Simulation summary

dissociation step *Al(CH3)I2 → *AlI2 + *CH3 on the (111) facet of Mo by optB88-vdW//rev-vdW-DF2 (remark: this method puts whole depositions too far uphill) => ΔEr (each adsorbed species calculated separately) 0.05 eV
cluster of 6 Rh atoms on a 1L h-BN sheet, lowest flat-lying form by r²SCAN+rVV10 => closest Rh···Rh contact within the cluster 2.34 Å, min. distance to a surface nitrogen atom 2.09 Å, total Bader charge of the cluster 0.18 e, net Hirshfeld spin moment of the cluster 3.9 Bohr magnetons, E_adh, frozen free-cluster reference (positive = bound) 1.77 eV
amorphous In2O3, O atom (bonded to 4 In; 3.09 Å from the defect) at interstitial H (charge -1; as H on metal; nearest metals In at 1.9 Å, In at 2.0 Å, In at 2.8 Å, In at 2.8 Å and In at 3.3 Å) by LAK on r²SCAN geometries (remark: such values missed their lab check; a learned potential made the glass; usually not the lowest form at this charge) => ¹⁷O C_Q 1.00 MHz
third intermediate in the aqueous cleavage of the Si-N bond of Si(OSiH3)3-NHSiH3 (a cluster model of silicon oxynitride) by F⁻, 3 further explicit waters, etchant at 1 mol/L, associative path; at this point: adduct by ωB97M-V/SMD//B3LYP-D4 => Wiberg bond order between the central Si and the leaving N 0.39, IAO partial charge of the central Si 1.82 e, partial charge on the leaving nitrogen from intrinsic atomic orbital analysis -0.92 e, Si–F Wiberg index for the newly created bond 0.48
pristine (001) facet of C54-type TiSi2, surface Ti atom (bonded to H and 8 Si, and to C of the adsorbate; 0.1 Å above the adsorbate-free surface's top heavy atom) beside intact adsorbed InMe3, coverage 0.64 per nm² by r²SCAN ΔSCF on r²SCAN+rVV10 geometries (remark: its lab check passed, but had no case like this; the thin slab distorts; the surface is metastable, as it has a lower form; at best metastable, as a reacted form is lower) => Ti 2p3/2 chemical shift referenced to the substrate's own Ti 2p3/2 line 0.79 eV, initial-state contribution to the substrate-referenced titanium 2p3/2 binding-energy shift 1.11 eV, relaxation contribution to the Ti 2p3/2 chemical shift with respect to the substrate peak -0.32 eV
loss of H⁻ from CHFClI on gas-phase electron attachment to leave neutral CFClI by r²SCAN-D4//ωB97X-D3(BJ) (remark: not checked against measurements) => reaction threshold energy from thermochemistry at 0 K 3.13 eV
gas-phase dissociation BH(NMe2)2 → BH(NMe2) + NMe2 by ωB97M-V//ωB97X-D3(BJ) (remark: not checked against measurements) => 0 K bond dissociation energy 4.86 eV
Ga–As bond cleavage in Ga(OH)2(H2O)-AsH2 (a cluster model of GaAs) by OH⁻ in aqueous solution, 1 further explicit water, etchant at 1 mol/L, hydrolysis by r²SCAN-D4/SMD//B3LYP-D4 (remark: this method missed its lab check; the metal has fewer neighbors than in many solids, so may react far more easily than its film; the metal may hold too few waters; with so few waters the separated reactants lie too high, so the etchant seems too reactive; ωB97M-V's barriers on metals are below measured ones) => effective activation Gibbs energy at 25 °C (maximum rise above the lowest preceding minimum, reactants included) 90.6 kJ mol⁻¹, log10(k_Eyring/s⁻¹) per bond at 25 °C with 1 mol/L etchant -3.1
a-InGaZnO (In:Ga:Zn = 5:1:6), O atom (neighbours Zn at 1.90 Å (which has 4 O), Zn at 1.91 Å (4 O), Zn at 1.98 Å (4 O)), defect-free, quenched sample 3 by HSE06 ΔSCF on r²SCAN geometries (remark: not checked against measurements; a learned potential made the glass) => O 1s BE shift vs. mean O BE of the defect-free film 0.12 eV
orthorhombic antipolar HfO2 (space group No. 61, Pbca) containing boron on 6.25% of its cation sites and charge-balancing oxygen vacancies on 1.56% of its O sites, stress-free, one quasi-random Hf30B2O63 cell by PBEsol (remark: not checked against measurements) => energy relative to the polar orthorhombic Pca2_1 phase -0.4 meV per formula unit
amorphous In-Zn oxide (In:Zn = 1:1), O atom (neighbours Zn at 2.00 Å (which has 4 O), Zn at 2.06 Å (5 O), In at 2.12 Å (6 O), In at 2.36 Å (6 O)), defect-free, quenched sample 1, 1 eV broadening, energy scale calibrated to ZnO's measured peak by LAK with a full core hole on r²SCAN geometries (remark: such values missed their lab check; a learned potential made the glass) => X-ray absorption onset E_onset at the O K edge (0.25 Mb criterion) 531.80 eV, absorption-weighted mean photon energy ⟨E⟩ at the O K edge from 528 to 548 eV 538.23 eV, oxygen K-edge absorption peak energy (1st of 3 peaks) 534.1 eV, E_peak (O K-edge XAS, 2nd of 3 peaks) 536.4 eV, position of the 3rd of 3 oxygen K-edge X-ray absorption peaks 544.7 eV
V_O in a-In-Ga-O (In:Ga = 1:5), 180-atom sample no. 6 by HSE06 + transition-state theory with r²SCAN prefactors (remark: a learned potential made the glass; not checked against measurements; corrected for the glass's own relaxation) => activation energy for defect diffusion (charge +2, 100–400 °C) 1.95 eV, Arrhenius pre-exponential of the diffusivity as log10(D0 in cm²/s), q = +2, T = 100–400 °C -0.8